First-principles data

Q: What does PET-OMat-S (machine-learned potential) give for the (010) surface of Ni2GeSi in P21/m (5.1 Å film)?
A: The specific surface energy is 1.46 J m-2.

Task: estimate the GGA-PBE result for the NbWGe2Si2 (010) surface in No. 38 (4.7 Å slab).
Answer: specific surface energy 1.73 J m-2

Task: estimate the PET-OMAD-S (machine-learned potential) result for the (11-20) surface of Si2CGe in P3m1 (5.1 Å film).
Answer: specific surface energy 0.75 J m-2

Q: What does WC give for the Au2Cu (0001) surface in No. 164 (13.3 Å slab) (remark: doubtful: it includes the strain energy of another functional's geometry)?
A: The specific surface energy is 0.83 J m-2.

Q: What does GGA-PBE give for the (010) surface of PtNi2Al3 in Cmmm (18.5 Å film) (remark: doubtful: it includes the strain energy of another functional's geometry)?
A: The specific surface energy is 1.54 J m-2.

Q: What does PBE+D3(BJ) give for the (110) surface of MgCdSe2 in I-42d (4.2 Å film) (remark: doubtful: it includes the strain energy of another functional's geometry)?
A: The specific surface energy is 0.52 J m-2.

Task: estimate the GGA-PBEsol result for the Cs5ClBr4 (100) surface in No. 87 (16.9 Å slab).
Answer: specific surface energy 0.13 J m-2

Q: What does MACE-MPA-0 (machine-learned potential) give for the Sc2AlInN4 (010) surface in No. 8 (7.8 Å slab)?
A: The specific surface energy is 1.96 J m-2.

Q: What does r²SCAN give for the (0001) surface of α-quartz BeF2 in P3121 (8.7 Å film)?
A: The specific surface energy is 0.95 J m-2.

Task: estimate the r²SCAN result for the (100) surface of α-cristobalite SiO2 in P43212 (7.5 Å film).
Answer: specific surface energy 0.63 J m-2
In experiments on SiO2 (amorphous), the mean surface energy is 0.27 J/m² (surface enthalpy).

Task: estimate the GGA-PBEsol result for the (010) surface of TaW3Mo in Fmm2 (9.0 Å film).
Answer: specific surface energy 3.30 J m-2

Q: What does PBEsol+D3(BJ) give for the HgZnSeTe (11-20) surface in No. 156 (8.6 Å slab) (remark: doubtful: it includes the strain energy of another functional's geometry)?
A: The specific surface energy is 0.44 J m-2.

Task: estimate the SevenNet-0 (machine-learned potential) result for the MgZnSSe (11-20) surface in No. 156 (8.0 Å slab).
Answer: specific surface energy 0.42 J m-2

Q: What does LAK give for the (11-20) surface of GaAl2AsSb2 in P3m1 (4.3 Å film) (remark: doubtful: it includes the strain energy of another functional's geometry)?
A: The specific surface energy is 0.50 J m-2.

Task: estimate the GGA-PBEsol result for the PtNi2 (001) surface in No. 10 (12.5 Å slab).
Answer: specific surface energy 1.79 J m-2

Task: estimate the PET-OMat-S (machine-learned potential) result for the monoclinic HfO2 (010) surface in No. 14 (10.3 Å slab).
Answer: specific surface energy 2.45 J m-2

Task: estimate the PET-OMat-S (machine-learned potential) result for the AlBNP (11-20) surface in No. 156 (11.1 Å slab).
Answer: specific surface energy 1.22 J m-2

Q: What does GGA-PBE give for the beta-GaN (110) surface (11.3 Å slab)?
A: The specific surface energy is 1.71 J m-2.

Q: What does RPBE+D3(BJ) give for the HgZnTe2 (11-20) surface in No. 156 (6.7 Å slab) (remark: doubtful: it includes the strain energy of another functional's geometry)?
A: The specific surface energy is 0.49 J m-2.

Task: estimate the LDA result for the GaAl6 (100) surface in No. 12 (9.4 Å slab).
Answer: specific surface energy 1.03 J m-2

Task: estimate the vdW-DF-C09 result for the (11-20) surface of wurtzite AlN in P63mc (9.4 Å film).
Answer: specific surface energy 2.80 J m-2

Task: estimate the EAM (force field) result for the (001) surface of CoNiAl2 in P21 (9.1 Å film).
Answer: specific surface energy 2.63 J m-2

Q: What does GGA-PBE give for the InCu3O2 (100) surface in No. 3 (9.1 Å slab)?
A: The specific surface energy is 0.40 J m-2.

Task: estimate the r²SCAN result for the LaSi (100) surface in No. 63 (4.6 Å slab) (remark: doubtful: it includes the strain energy of another functional's geometry).
Answer: specific surface energy 1.23 J m-2

Task: estimate the r2SCAN+rVV10 result for the L12 Pt3Zn (111) surface (4.5 Å slab) (remark: doubtful: it includes the strain energy of another functional's geometry).
Answer: specific surface energy 1.96 J m-2

Q: What does r²SCAN give for the (110) surface of Ca3SnH2 in Cmcm (6.9 Å film) (remark: doubtful: it includes the strain energy of another functional's geometry)?
A: The specific surface energy is 0.90 J m-2.

Task: estimate the GGA-PBEsol result for the Al2PAs (110) surface in No. 31 (3.4 Å slab).
Answer: specific surface energy 0.66 J m-2

Q: What does MS2 give for the NbRu2Al (110) surface in No. 123 (4.3 Å slab) (remark: doubtful: it includes the strain energy of another functional's geometry)?
A: The specific surface energy is 2.56 J m-2.

Q: What does MEAM (force field) give for the FeCo3 (110) surface in No. 123 (7.1 Å slab)?
A: The specific surface energy is 2.25 J m-2.

Q: What does r²SCAN give for the V2MnCoSb2 (11-20) surface in No. 160 (4.1 Å slab) (remark: doubtful: it includes the strain energy of another functional's geometry)?
A: The specific surface energy is 1.77 J m-2.

Q: What does GGA-PBEsol give for the ScVSi4 (110) surface in No. 22 (6.2 Å slab)?
A: The specific surface energy is 2.04 J m-2.

Task: estimate the GGA-PBEsol result for the HfTiGe2Si2 (110) surface in No. 22 (8.7 Å slab) (remark: doubtful: it includes the strain energy of another functional's geometry).
Answer: specific surface energy 2.05 J m-2